crystal & symmetry & case & functional & remark & defect–defect interaction energy (negative if attractive) [eV] \\
\hline
Ir4NbSn7 & Fd-3m & distant pair & revTPSS & doubtful: it includes the strain energy of another functional's geometry & 0.291 \\
Bi3Sb9Se10Cl2Te6 & P1 & close pair & HSE06+D3(BJ) & doubtful: it includes the strain energy of another functional's geometry & -0.190 \\
Hf10MoGe5 & Amm2 & distant pair & SevenNet-0 (machine-learned potential) & - & 0.207 \\
Ca2Ta25C27 & R-3m & distant pair & PBEsol & doubtful & -0.046 \\